Compound & Space group & Case & Theory & Remark & Result \\
\hline
beta-trisilicon tetranitride & No. 176 & (C_Si + Ti_Si) complex, charge -2, C1 symmetry, atom: the defect's C, with 3 N and 1 Ti as neighbours & DFT (r2SCAN) & the ground state's spin is unsure; the defect has a further local mode, which wasn't calculated; further local modes may be missing & single-atom (Einstein) wavenumber (stiffest axis, with all other atoms held) 870 cm-1; single-atom (Einstein) wavenumber (middle axis, with all other atoms held) 743 cm-1; single-atom (Einstein) wavenumber (softest axis, with all other atoms held) 658 cm-1 \\
monoclinic hafnium dioxide & - & P_Hf defect, charge -1, C1 symmetry, atom: the defect's P, with 3 O as neighbours & DFT (r2SCAN) & - & single-atom (Einstein) wavenumber (stiffest axis, with all other atoms held) 518 cm-1; single-atom (Einstein) wavenumber (middle axis, with all other atoms held) 492 cm-1; single-atom (Einstein) wavenumber (softest axis, with all other atoms held) 439 cm-1 \\
α-quartz SiO2 & P3221 & As on Si's site next to N on O's site, charge +1, C1 symmetry, atom: the defect's N, with 1 Si and 1 As as neighbours & DFT (r2SCAN) & - & single-atom (Einstein) wavenumber (stiffest axis, with all other atoms held) 889 cm-1; single-atom (Einstein) wavenumber (middle axis, with all other atoms held) 444 cm-1; single-atom (Einstein) wavenumber (softest axis, with all other atoms held) 273 cm-1 \\
4H-carborundum & - & B_i defect, 4H polytype, charge +2, C3v symmetry, atom: the defect's B, with 3 C and 3 Si as neighbours & RPBE at r2SCAN's lattice & - & single-atom (Einstein) wavenumber (stiffest axis, with all other atoms held) 671 cm-1 \\
diamond cubic Si & Fd-3m & Au on Si's site next to interstitial H, charge -1, C1 but nearly Cs symmetry, atom: the defect's H, with 1 Au as neighbours & DFT (r2SCAN) & - & single-atom (Einstein) wavenumber (stiffest axis, with all other atoms held) 1919 cm-1; single-atom (Einstein) wavenumber (middle axis, with all other atoms held) 464 cm-1; single-atom (Einstein) wavenumber (softest axis, with all other atoms held) 458 cm-1 \\
α-Al2O3 & R-3c & C on O's site, charge +2, C1 symmetry, atom: the defect's C, with 2 O and 3 Al as neighbours & DFT (r2SCAN) & - & single-atom (Einstein) wavenumber (stiffest axis, with all other atoms held) 821 cm-1; single-atom (Einstein) wavenumber (middle axis, with all other atoms held) 691 cm-1; single-atom (Einstein) wavenumber (softest axis, with all other atoms held) 573 cm-1 \\